Simulation summary

ωB97M-V//ωB97X-D3(BJ) run on gas-phase dissociative electron attachment e⁻ + SiH(NHtBu) → Si(NHtBu)⁻ + H (remark: not checked against measurements; a ground state's spin is unsure) finished: minimum energy thermochemically required for the reaction at 0 K = 3.28 eV